Task: estimate the DFT (LDA) result for rock-salt NaF [Fm-3m].
Answer: calculated band gap 5.7 eV
In experiments on it, the band gap is 11.5 eV (approximate value).

Q: What does revPBE give for TiSnTe4 [Imma]?
A: The calculated band gap is 0.0 eV.

Task: estimate the DFT (PBEsol) result for InGaAl2O6 [Cm] (+1.5% biaxial strain in the (100) plane).
Answer: calculated band gap 2.7 eV

Task: estimate the GFN1-xTB (tight binding) result for Si2CGe [P3m1] ((0001) plane strained biaxially by -0.5%).
Answer: calculated band gap 0.0 eV